| Formula | Case | Method | Remark | Calculated band center of the second-lowest in-gap dopant band relative to E<sub>VBM</sub> [eV] | Calculated second-lowest gap impurity band minimum relative to the VBM [eV] | Calculated top of the next-to-lowest impurity band within the gap, referenced to the VBM [eV] | Occupation of the second in-gap impurity band counted up from the lowest [%] | Ru weight of the second-lowest in-gap impurity band [%] | Localization on the atoms neighbouring Ru of the second-lowest in-gap impurity band [%] |
|---|---|---|---|---|---|---|---|---|---|
| 2H-phase WSe<sub>2</sub> (P63/mmc) with 4.17% Ru-for-W substitution (dopant concentration 6.7×10²⁰ cm⁻³) | bulk van der Waals crystal, ordered neutral dopants, lattice fixed at undoped-host r2SCAN+rVV10 values, mm2 (C2v) site, without spin-orbit coupling | TASK on r²SCAN+rVV10 geometries | not checked against measurements; another form is close in energy, and other methods may prefer it | 1.27 | 1.12 | 1.34 | 0.0 | 26 | 13 |